Simulation summary

Crystal; Case; Functional; Remark; Result
amorphous Al2O3 film surface with an areal OH density of 7.2/nm²; "reaction C3H7O* + H* → iPrOH at a full inhibitor layer of isopropanol (bound by iPrOH + OH* → C3H7O* + H2O; 3.6 per nm²), simulation cell cross-section 1.11 nm²"; transition-state theory on HSE06-D3(BJ)//r2SCAN+rVV10; "r2SCAN+rVV10 missed its lab check on layers' densities and losses; one patch of a glass that a learned potential made; the slab has a lower form"; "Arrhenius activation energy Ea,f of the forward step, T = 250 °C 0.77 eV; log10 of the forward reaction rate constant in s⁻¹, T = 250 °C 5.2; log10 of the rate constant of the reverse reaction in s⁻¹ at 250 °C 9.2; Arrhenius activation energy for desorption of the gaseous product at 250 °C 0.76 eV; log10 of the first-order rate constant for desorption of the gaseous product in s⁻¹ at 250 °C 10.3"
amorphous HfO2 film surface with an areal OH density of 6.7/nm²; "reaction C6H6N* + H* → aniline at a full inhibitor layer of aniline (bound by aniline + OH* → C6H6N* + H2O; 4.2 per nm²), simulation cell cross-section 1.19 nm²"; transition-state theory on rev-vdW-DF2//r2SCAN+rVV10; "r2SCAN+rVV10 missed its lab check on layers' densities and losses; a higher saddle may lie on the way; an unconfirmed saddle; one patch of a glass that a learned potential made; with estimated vibrations"; "Arrhenius activation energy Ea,f of the forward step, T = 250 °C 0.67 eV; log10 of the forward reaction rate constant in s⁻¹, T = 250 °C 7.0; log10 of the rate constant of the reverse reaction in s⁻¹ at 250 °C 2.7"